Compound, Space group, Case, Method, Cleavage energy Ecl [J/m^2]
ordered HfS0.2Se1.6Te0.2, "Cm, No. 8", "2D form, 2 layers", PET-MAD-S 1.6+D3(BJ) (machine-learned potential), 0.34